First-principles data

In2SeS (P6_3mc) / MACE-MPA-0+D3(BJ) (machine-learned potential) / mean atomic volume: 28.8 Å³ per atom